| crystal | symmetry | theory | result |
|---|---|---|---|
| Al3InNPAs2 | No. 25 | DFT (r2SCAN) | ρ 4.070 g/cm^3; mean distance to the closest neighbouring atom 2.189 angstrom; lattice parameter a 3.886 angstrom; b-axis lattice constant 7.614 angstrom; unit cell dimension c 5.385 angstrom; average nearest-neighbor distance for indium atoms 2.294 angstrom |
| Cr3Fe | No. 166 | DFT (r2SCAN) | elastic stiffness c12 148.6 GPa; elastic stiffness c13 154.2 GPa; elastic stiffness c33 421.3 GPa; elastic stiffness c44 112.7 GPa; largest atomic spin magnetic moment 2.466 μ_B; Poisson's ratio (Hill) 0.284 |